First-principles data

| crystal | space group | case | method | remark | result |
|---|---|---|---|---|---|
| ordered Sc₀.₅Ga₀.₅N | R3̄m | keeping the ScInN₂ lattice | PBEsol | - | conduction-band effective mass 0.31 m₀ |
| CrMo₄ | R3̄m | - | r2SCAN | without LO-TO splitting | highest phonon wavenumber at q = 0 (without LO–TO splitting) 250 cm⁻¹ |
| LaCuAl₆ | P4/mmm | - | r2SCAN | - | C33 158.8 GPa; C44 59.28 GPa; Poisson's ratio (Voigt–Reuss–Hill average) 0.256; polycrystalline P-wave velocity 6.096 km s⁻¹; speed of sound (shear waves, polycrystal) 3.491 km s⁻¹; Debye temperature (elastic) 431.5 K |
| Mn₂W | C2/m | - | PBEsol | - | average volume per atom 12.5 Å³ per atom |
| In₃PAsSb | Cm | - | PET-OMAD-S (machine-learned potential) | - | average volume per atom 29.1 Å³ per atom |
| CaZn₂WAs₄ | I4̄2m | - | MACE-MPA-0 (machine-learned potential) | - | minimum optical phonon frequency ω_min at the Γ point (imaginary modes negative) -27.43 cm⁻¹ |
| Cs₂Zn₃Zr₂S₈ | P1̄ | - | HSE06 | - | calculated bandgap energy 2.89 eV |
| Cs2RbIrCl6 | Fm-3m | - | MS2 | - | calculated bandgap energy 2.44 eV |
| Ti5VNiPd | Pmm2 | - | HSE06 | without LO-TO splitting | highest phonon wavenumber at q = 0 (without LO–TO splitting) 317 cm⁻¹ |
| RbRaF₆ | Pm3̄ | - | HSE06 | - | formation enthalpy -1.72 eV per atom |
| Co₃Sn₂Ge₂ | Immm | - | PBEsol | - | DOS within ~0.2 eV of EF 0.703 states/eV per atom; spin polarisation of the electronic states near the Fermi level -19.60 %; largest on-site spin moment 0.272 μB |
| MgZn₂Cd₄O₇ | Imm2 | - | LDA | - | formation enthalpy -1.46 eV per atom |
| NaZnTeH | R3̄m | - | optB86b-vdW | - | hole effective mass (harmonic mean over directions) 1.000 m₀ |
| GaAl₃BAs₅ | R3m | - | HSE06 | without LO-TO splitting | highest phonon wavenumber at q = 0 (without LO–TO splitting) 656 cm⁻¹ |
| VPtAl | F4̄3m | - | HSE06 | - | average volume per atom 16.5 Å³ per atom |
| InAl₂GaBAs₅ | Cm | - | HSE06 | - | average volume per atom 21.8 Å³ per atom |